Sc2Ru3Sn [P-3m1]
functional: DFT-LDA
density of states within about 0.2 eV of the Fermi energy: 0.783 states/eV per atom

PdIn3Zn4 [P4/mmm]
functional: GGA-PBEsol
density of states within about 0.2 eV of the Fermi energy: 0.330 states/eV per atom

Nb2VRh [P4/mmm], under biaxial strain of +1.5% in the (001) plane
functional: WC
density of states within about 0.2 eV of the Fermi energy: 0.904 states/eV per atom
⟨vF⟩: 2.950 10⁵ m/s
strain energy Es: 6.165 meV atom⁻¹
average in-plane stress (tensile positive): 4.366 GPa

Pd2CuZn5 [I4/mmm]
functional: GGA-PBEsol
density of states within about 0.2 eV of the Fermi energy: 0.324 states/eV per atom

Pt2Ge [P-62m], in the unit cell of Ni2Ge
functional: r2SCAN meta-GGA
density of states within about 0.2 eV of the Fermi energy: 0.161 states/eV per atom

Ti3W5 [Im-3m]
functional: DFT-LDA
density of states within about 0.2 eV of the Fermi energy: 1.211 states/eV per atom

ZrWS3Se [P3m1]
functional: rev-vdW-DF2
density of states within about 0.2 eV of the Fermi energy: 0.282 states/eV per atom

BaRhZn2 [R-3m]
functional: BEEF-vdW
density of states within about 0.2 eV of the Fermi energy: 0.523 states/eV per atom

PbGe4C [P3m1], in the unit cell of SnGe4C
functional: DFT-LDA
density of states within about 0.2 eV of the Fermi energy: 0.251 states/eV per atom

ZnAlB4 [Immm]
functional: GGA-PBEsol
density of states within about 0.2 eV of the Fermi energy: 0.135 states/eV per atom
G_Hill: 92.87 GPa
Hill-averaged Young's modulus: 239.7 GPa
intraband plasma frequency ωp (isotropic average): 7.774 eV
bulk resistivity × MFP, directional mean: 10.41 10⁻¹⁶ Ω m²
ν (Hill average): 0.290

SnGeSi [P-3m1], under biaxial strain of +1.5% in the (0001) plane
functional: rSCAN
density of states within about 0.2 eV of the Fermi energy: 0.031 states/eV per atom

Pt2CuAl [I4/mmm]
functional: GAM
density of states within about 0.2 eV of the Fermi energy: 0.223 states/eV per atom
⟨vF⟩: 10.24 10⁵ m/s

HfPt3Zr4N2 [Fmmm]
functional: r2SCAN meta-GGA
density of states within about 0.2 eV of the Fermi energy: 0.779 states/eV per atom

BaMg2AgGa [I4mm]
functional: r2SCAN+D3(BJ)-ATM
density of states within about 0.2 eV of the Fermi energy: 0.646 states/eV per atom

RhCd [P213], on the lattice of RhSn
functional: r2SCAN meta-GGA
density of states within about 0.2 eV of the Fermi energy: 0.922 states/eV per atom

TiNbNi2Zn2 [P-3m1]
functional: r2SCAN+rVV10
density of states within about 0.2 eV of the Fermi energy: 0.413 states/eV per atom

Pt8Ag [I4/mmm], in the unit cell of Pt8Cu
functional: GGA-PBEsol
density of states within about 0.2 eV of the Fermi energy: 1.416 states/eV per atom

CaIrAu [Imma]
functional: LAK
density of states within about 0.2 eV of the Fermi energy: 0.714 states/eV per atom

Pt2SSe3 [Cm]
functional: MS-PBEl
density of states within about 0.2 eV of the Fermi energy: 0.055 states/eV per atom

SrCoSi [P4/nmm]
functional: rev-vdW-DF2
density of states within about 0.2 eV of the Fermi energy: 0.573 states/eV per atom

LaLuNiCu [Amm2]
functional: HSE06 hybrid DFT
density of states within about 0.2 eV of the Fermi energy: 0.624 states/eV per atom
⟨vF⟩: 4.229 10⁵ m/s

PtMn [Pm-3m]
functional: AM05
remark: not the ground state
density of states within about 0.2 eV of the Fermi energy: 0.620 states/eV per atom
⟨vF⟩: 5.629 10⁵ m/s
DOS spin polarization near EF: -42.25 %
maximum site-projected spin moment: 3.791 Bohr magnetons
experiment: PtMn (tetragonal, P4/mmm): ordered moment 4.3 μB (for Mn, 290 K)

RbMoTeO6 [P312], [0001] axis strained uniaxially by +1%
functional: r2SCAN meta-GGA
density of states within about 0.2 eV of the Fermi energy: 0.208 states/eV per atom

C49 HfGe2
functional: OFR2
density of states within about 0.2 eV of the Fermi energy: 0.276 states/eV per atom